Simulation summary

| compound | symmetry | system | method | remark | result |
|---|---|---|---|---|---|
| the gas-phase protolysis Pt(MeCp)(CH3)3 + PH3 → Pt(MeCp)(CH3)2(PH2) + CH4 | - | - | ωB97M-V//ωB97X-D3(BJ) | - | Eckart tunnelling correction κ for the highest-energy TS at 100 °C 2.1; Eckart tunnelling correction κ for the highest-energy TS at 200 °C 1.6; Eckart tunnelling correction κ for the highest-energy TS at 300 °C 1.3; Eckart tunnelling correction κ for the highest-energy TS at 400 °C 1.2 |
| substitutional As_Si near the interface of Si<sub>4</sub>O<sub>5</sub>N<sub>2</sub> with an Si(001) substrate | - | at a depth of 1.6 Å in amorphous Si<sub>4</sub>O<sub>5</sub>N<sub>2</sub> from interface 2, with 1 N and 3 O nearest neighbors | HSE06 hybrid DFT | one site in one model | M<sub>tot</sub> (spin) for charge state +1 0.00 μB; closest-neighbor bond length of the As atom, to O, charge state +1 1.769 angstrom; intrinsic atomic orbital charge, As atom, q = +1 0.90 e |
| bare CoSi2(111), ending in a Si-Co-Si trilayer | - | ordered monolayer of the carboxylic acid C19H38O2 (R-COOH → RCOO* + ½ H2, R = octadecyl), 2-molecule cell, 3.28 molecules/nm² | rev-vdW-DF2 | this kind of calculation missed its lab check; such changes were mostly too negative | coating-induced work function change -2.23 eV |
| cubic diamond (C) | - | boron-vacancy complex, total magnetic moment 1 μB for q = -2 and 0 μB for q = -3 | DD-r²SCAN | the pair isn't bound at some charges; an unsure charge correction | triple acceptor level (-2/-3) above E<sub>v</sub> 5.30 eV; triple acceptor level (-2/-3) below E<sub>c</sub> 0.29 eV |
| freestanding (001)-oriented HfO<sub>2</sub> thin film 6 cation layers thick, cut from the ferroelectric orthorhombic Pca2_1 phase | - | P ∥ c, 1×2 supercell of area 52 Å², 2 OH⁻/H⁺ adsorbate pairs on the +/− polar faces, 2 Sc on Hf sites plus 1 V_O, dopants in the first cation layer at the + face | r²SCAN+rVV10 | not checked against measurements | mean change on doping in the bond vectors of cation layer 1, counted from the polarization's positive face 0.41 angstrom; mean change on doping in the bond vectors of cation layer 2, counted from the polarization's positive face 0.18 angstrom; mean change on doping in the bond vectors of cation layer 3, counted from the polarization's positive face 0.04 angstrom; mean change on doping in the bond vectors of cation layer 4, counted from the polarization's positive face 0.01 angstrom; mean change on doping in the bond vectors of cation layer 5, counted from the polarization's positive face 0.01 angstrom; mean change on doping in the bond vectors of cation layer 6, counted from the polarization's positive face 0.00 angstrom |
| Ti(N(CH3)2) adsorbed on Al-terminated Al3Ti(110) precovered with 8.6 C per nm² | - | surface cell area 1.4 nm² | r²SCAN+rVV10//rev-vdW-DF2 | the same calculation in rev-vdW-DF2 missed its lab check on clean surfaces; the surface itself rearranges; the layer rearranges into a lower form than its reference; the program warned about an electronic state; the layer has a lower arrangement that the search missed; may include a further rebuilding of the surface | E<sub>ads</sub> − E<sub>ads</sub>(clean surface), positive if weaker -1.90 eV |
| tungstenite (WS<sub>2</sub>) | P6<sub>3</sub>/mmc | hydrogen in an interstitial position complexed with substitutional molybdenum on the tungsten site, 2H polytype, at the measured lattice, charge +1, atom: W with 1 H at 1.85 Å and 6 S at 2.39 to 2.44 Å, 1.9 Å from the defect | r2SCAN meta-GGA | - | ground-state Bader charge of W 1.44 e; change in W Bader charge relative to the perfect crystal 0.08 e |
| m-HfO<sub>2</sub> | - | substitutional niobium on the hafnium site complexed with substitutional fluorine on the oxygen site, charge +1, spin 1/2, on the O site with 3 Hf at a mean 2.08 Å, about C1 symmetry, nucleus: O with 1 Nb at 2.08 Å and 3 Hf at 2.17 to 2.28 Å, 2.08 Å from the atom with the most spin | HSE06 hybrid DFT | - | Fermi contact hyperfine coupling a<sub>iso</sub> of ¹⁷O 2.27 MHz; anisotropic ¹⁷O hyperfine coupling constant b (A∥ = a + 2b) -4.12 MHz; electric quadrupole interaction constant eQV_zz/h of O-17 -1.64 MHz; η<sub>Q</sub> 0.69; Voronoi atomic spin population ρ 0.031 electrons; net p-electron spin within the atom's projector augmented-wave sphere 0.008 electrons |
| initially bare Al(100), after adsorbing 0.8 S per nm² | - | 1.27 nm² cell | r²SCAN+rVV10 | - | mean atoms-in-molecules (AIM) charge by Bader partitioning for added S with Al coordination number 3 -1.60 e; mean S-Al bond length for added sulfur bonded to 3 Al 2.367 angstrom |
| 3C-SiC | - | vacancy on the silicon sublattice complexed with substitutional boron on the silicon site, 3C polytype, charge -1, spin 1, about Cs symmetry, nucleus: C with 1 B at 1.66 Å and 2 Si at 1.88 Å, 3.58 Å from the atom with the most spin | HSE06 hybrid DFT | the ground state is unsure; may be spin-contaminated | smallest-magnitude principal value of the ¹³C hyperfine tensor -4.66 MHz; principal ¹³C hyperfine coupling constant of intermediate magnitude -4.68 MHz; largest-magnitude principal value of the ¹³C hyperfine tensor -67.0 MHz; core contribution to A<sub>iso</sub>(¹³C) 23.7 MHz |
| Ga7AlAs8 | F-43m | La on Ga's site, an ordered alloy, on the 4a site with 4 As neighbours at a mean 2.46 Å | r²SCAN with HSE06 band edges | - | only stable charge state q 0.00 e |
| non-crystalline In–Ga–Zn oxide with [In]:[Ga]:[Zn] = 3:1:1 | - | O atom (bonded to 2 In and 2 Zn; 3.19 Å from the defect) at interstitial H (charge -1; as H on metal; nearest metals Zn at 1.6 Å, Ga at 1.8 Å, In at 3.1 Å, In at 3.3 Å and In at 3.3 Å) | r2SCAN meta-GGA | not checked against measurements; a learned potential made the glass; usually not the lowest form at this charge; without the cell's charged background, about 0.2 eV higher per unit of positive charge; with the core hole its sign may differ | ΔE<sub>B</sub>(O 1s, initial state) with respect to the pristine-film O average 0.23 eV; defect-induced initial-state shift in the O 1s binding energy of the same atom 0.06 eV |
| short-circuited HfN(111)/ZrO<sub>2</sub>(001)/HfN(111) capacitor with a polar Pca2_1 film and N-terminated electrodes | - | 8-cation-layer film, NaCl-type HfN coherently strained to it, single domain, atomically abrupt interfaces, cubic fluorite as the polarization reference | PBEsol with a finer k-mesh on r²SCAN+rVV10 geometries | the same calculation in HSE06 missed its lab check; an electrode reconstructed | electron injection barrier at the electrode from which the polarization points away 1.66 eV; electron Schottky barrier height with polarization pointing toward the interface 1.85 eV; hole SBH at the interface on the tail side of the polarization vector 2.18 eV; p-type Schottky barrier with polarisation pointing towards the interface 2.00 eV |
| Cu(CH<sub>3</sub>CH(CH<sub>3</sub>)NC(CH<sub>3</sub>)NC(CH<sub>3</sub>)CH<sub>3</sub>)* → Cu* + CH<sub>3</sub>CH(CH<sub>3</sub>)NC(CH<sub>3</sub>)NC(CH<sub>3</sub>)CH<sub>3</sub>* on the Al/Cu-terminated θ-CuAl<sub>2</sub>(101) surface | - | - | harmonic transition-state theory on optB88-vdW//rev-vdW-DF2 | the same calculation in rev-vdW-DF2 missed its lab check on barriers | log10 of the rate constant of the forward reaction in s⁻¹ at 200 °C 10.1; log10 of the rate constant of the forward reaction in s⁻¹ at 300 °C 10.6; log10 of the rate constant of the forward reaction in s⁻¹ at 400 °C 10.9; common logarithm of the rate constant of the back reaction in s⁻¹ per site, at 300 °C and unit coverages 8.8 |
| reactant complex of the gas-phase ligand exchange Cu(acac)2 + BCl3 → Cu(acac)Cl + BCl2OC(CH3)(CHC(CH3)(O)) | - | doublet; acac: acetylacetonate | ωB97M-V//ωB97X-D3(BJ) | not checked against measurements | H<sub>rel</sub> (298 K, separated reactants as zero) -73.5 kJ/mol |
| rhombohedral YOF | R-3m | Rh on Y's site | DD-RSH-CAM | the carriers may be the host's own; a charge may not be stable; a further charge may be stable | most positive thermodynamically stable charge state 3 e; lowest thermodynamically stable charge state -4 e |
| uncovered (111) face of copper | - | C atom (in a molecule with no bond to the surface; bonded to 3 H and C) of intact adsorbed Si(nPr)Cl3, coverage 1.14 × 10¹⁴ cm⁻² | r²SCAN on r²SCAN+rVV10 geometries | at best metastable, as a reacted form is lower | ground-state Bader charge of C 0.03 e; Bader charge on C in the core-hole state, including the charge of the hole -1.11 e; Bader electron gain ΔN of the adsorbate in response to core ionization (overestimates the transferred charge) 0.30 |
| reaction Ir(C2H4)2(acac)* → Ir(C2H4)2* + acac* on Ir(111) precovered with 6.2 CH3 per nm² | - | 1.61 nm² cell, acac: acetylacetonate | rev-vdW-DF2 | this method missed its lab check on clean surfaces' barriers; it binds differently on the clean surface | ΔE<sub>a</sub>,app (covered − clean), with gas-phase reference states 2.73 eV |
| amorphous InGaZnO<sub>4</sub> surface carrying 6.9 × 10¹⁴ OH/cm² | - | band of the bend of OH bonded to In and Zr (the 3rd highest in wavenumber of 3 such; one mode per cell) at the reacting site after the step O-ZrCl3* + H2O → O-ZrCl2(OH)* + HCl (earlier: ZrCl4 binds at O-H and loses Cl as HCl), cell area 1.2 nm² | DFT (PBEsol) | not checked against measurements; one small patch, and a learned potential made the glass; other bonds also changed, which the equation doesn't show; the product may have lower forms | infrared band strength per cell for out-of-plane polarisation 14 km/mol |
| amorphous Ga-Zn oxide (Ga:Zn = 2:1) | - | O atom (bonded to 2 Ga and 1 Zn; 3.09 Å from the defect) at an O vacancy holding two H (charge +2; as one H on metal and a hydroxyl; the missing O was bonded to 2 Ga and 1 Zn; nearest metals Ga at 1.7 Å, Zn at 2.0 Å, Ga at 2.5 Å, Zn at 2.9 Å and Ga at 3.1 Å) | HSE06 on r²SCAN geometries | such values missed their lab check; a learned potential made the glass; includes a lasting rearrangement of the glass | ¹⁷O quadrupolar coupling constant C_Q 5.64 MHz |
| Ni segregated to the coincidence interface between Mo(110) and Ti(0001) | - | 1.05 nm² of interface per solute atom, supercell with 15:14 surface cells, rotation angle 0.4°, in-plane strains in Ti of 1.4% and -0.6% | DFT (PBEsol) | the same calculation in r2SCAN missed its lab check; an idealized interface, with no sites tried inside the Ti; the partner has distorted; may depend strongly on the coverage | free-surface minus interface segregation energy per solute atom (Rice-Wang, negative = embrittling), with the solute on the Ti fracture surface 1.09 eV |
| GaP | F-43m | As_Ga substitutional defect in the Ga core of a 60° full dislocation, Burgers vector 1/2⟨110⟩, line along ⟨110⟩, glide plane (111), core structure: glide set, with a 5/7 ring and a single period, one defect per 15.4 Å of line | r2SCAN meta-GGA | - | nearest-neighbor distance of As at the dislocation core, charge state 0 2.29 angstrom; Löwdin Q(As), core site, charge state 0 0.10 e; core-centre distance of the minimum-energy site, charge 0 1.0 angstrom; excess Voronoi volume, in the undecorated dislocation core, of the lowest-energy site for defect charge 0 18.7 % |
| Al<sub>3</sub>Ru<sub>2</sub> | I4/mmm | substitutional lithium on the aluminum site, most stable of the symmetry-inequivalent sites | optB86b-vdW on r²SCAN geometries | not checked against measurements | heat of solution of lithium (references: bulk Li and bulk Al) 1.41 eV |
| initially adsorbate-free W(110) slab with H added at an areal density of 21.2 nm⁻² | - | recoil ejection of WH from the surface, WH incl. shared ligands, outward surface-normal recoil of 10.95 eV (one trajectory), 10 W-W, 3 W-H, 1 H-W surface bonds, W 1.21 Å below the top atom, 0.85 nm² cell, 0 K, fragment: kicked atoms plus attached ligands, detached ones removed | r²SCAN molecular dynamics | - | M<sub>frag</sub> (atomic spheres) at 16.19 fs 0.00 μB; M<sub>frag</sub> (atomic spheres) at 33.79 fs 1.34 μB; M<sub>frag</sub> (atomic spheres) at 51.39 fs 2.57 μB; M<sub>frag</sub> (atomic spheres) at 73.39 fs 3.03 μB; M<sub>frag</sub> (atomic spheres) at 97.59 fs 3.05 μB; M<sub>frag</sub> (atomic spheres) at 134.99 fs 2.47 μB |